First-principles data

- gas-phase dissociative ionization e⁻ + SnCl3(OPh) → SnCl2(OPh) + Cl⁺ + 2 e⁻: PBE0-D3(BJ)//ωB97X-D3(BJ) (remark: not checked against measurements) reaction threshold energy from thermochemistry at 0 K 16.24 eV
- gas-phase dissociative electron attachment e⁻ + Mo(NtBu)(NH2)2 → Mo(NtBu)(NH2)⁻ + NH2: ωB97M-V//ωB97X-D3(BJ) (remark: not checked against measurements; a ground state's spin is unsure) reaction threshold energy from thermochemistry at 0 K 2.60 eV